R3m InGaZnO₄ with 25% of the Ga atoms replaced by Si (3.1×10²¹ cm⁻³), Ga and Zn ordered into separate layers, periodic impurities in the neutral charge state, lattice vectors from r2SCAN before doping, SOC off by LAK on r2SCAN geometries (remark: the same calculation in HSE06 missed its lab check) -> computed change in the band gap (undoped host with as many electrons in jellium) 0.034 eV, rise of the absorption edge (undoped host with as many electrons in jellium) 2.003 eV, optical effective mass (undoped host with as many electrons in jellium) 0.644 m_e, unscreened plasma energy (undoped host with as many electrons in jellium) 2.56 eV
ZnO (P63mc) with Ga on 6.25% of the Zn sites (2.6×10²¹ cm⁻³), periodic array of neutral dopants, at the undoped r2SCAN lattice, no spin-orbit coupling by r2SCAN (remark: the same calculation in HSE06 missed its lab check) -> computed change in the band gap (undoped host with as many electrons in jellium) -0.057 eV, rise of the absorption edge (undoped host with as many electrons in jellium) 1.958 eV, optical effective mass (undoped host with as many electrons in jellium) 0.583 m_e, unscreened plasma energy (undoped host with as many electrons in jellium) 2.50 eV